AlF3(a) → AlF2(a) + F(a) on RhAl(110)-Al/Rh by rev-vdW-DF2 (remark: this method missed its lab check) => activation barrier from the adsorbed reactant 0.66 eV, energy of the transition state relative to the gas-phase reactant -1.36 eV
amorphous InGaZnO4 with 6.9 OH/nm², bis(ethylcyclopentadienyl)ruthenium adsorbed on a full inhibitor layer of (dimethylamino)trimethylsilane (bound by SiMe3(NMe2) + H* → SiC3H9* + C2H7N; 3.4 per nm²), lateral cell area: 1.16 nm² by optB88-vdW//r2SCAN+rVV10 (remark: not checked against measurements; crowded by its periodic images; one patch of a glass that a learned potential made; the slab has a lower form) => molecular adsorption energy (negative if bound) -0.97 eV
clean molybdenum (110) surface, MoCl5 adsorbed on a full inhibitor layer of 1-octanethiol (bound by OctSH → C8H17S* + ½ H2; 5.9 per nm²), lateral cell area: 1.54 nm² by r2SCAN+rVV10 (remark: the adsorbed precursor is ionized, so this holds only at about one per cell) => shortest distance from the molecule's Mo to an inhibitor's H 2.84 Å, height of the precursor's Mo above the undisturbed layer's top heavy atom 3.1 Å, net Bader charge of the adsorbed molecule -0.50 e
the gas-phase ligand exchange MoI4 + Si2H6 → MoHI3 + SiH3SiH2I by PW6B95-D3(BJ)//ωB97X-D3(BJ) (ωB97X-V for some structures) (remark: not checked against measurements; the saddle lies below the separated products) => activation enthalpy at 298 K (from separated reactants, triplet path) 57.6 kJ/mol